First-principles data

* Cd4KP3 [R-3m]: HSE06 calculated min. direct gap 0.62 eV
* KAgAu2Se2 [C2/m]: HSE06 calculated min. direct gap 2.16 eV, crystallographic density Dx 6.27 g cm⁻³, energy above the convex hull of competing phases 12 meV/atom
* TlNaCs2F6 [Fm-3m]: HSE06 calculated min. direct gap 5.70 eV, crystallographic density Dx 5.39 g cm⁻³, energy above the convex hull of competing phases -34 meV/atom
* KI7O18 [P3]: HSE06 calculated min. direct gap 4.31 eV, calculated band gap including spin-orbit coupling 3.97 eV
* NaBO2 [P21/c]: HSE06 calculated min. direct gap 6.92 eV
* KB5O9H2 [P21/c]: HSE06 calculated min. direct gap 8.04 eV
* LiYS2 [R-3m]: HSE06 calculated min. direct gap 4.01 eV, crystallographic density Dx 3.28 g cm⁻³, energy above the convex hull of competing phases -37 meV/atom
* CuPN2 [I-42d]: r2SCANh calculated min. direct gap 3.31 eV, crystallographic density Dx 5.33 g cm⁻³, energy above the convex hull of competing phases -18 meV/atom